V_O filled by one H in amorphous In-Sn-O, In:Sn = 9:1, per-site values, averaged / DD-PBE0 + transition-state theory with r2SCAN prefactors (remark: a learned potential made the glass; not checked against measurements; in r2SCAN it would probably ionise first at most sites) / lg(k/s⁻¹) for the lowest-barrier H jump from metal to metal at 100 °C in charge state +1 -6.0 / lg(k/s⁻¹) for the lowest-barrier H jump from metal to metal at 250 °C in charge state +1 -0.5 / lg(k/s⁻¹) for the lowest-barrier H jump from metal to metal at 400 °C in charge state +1 2.5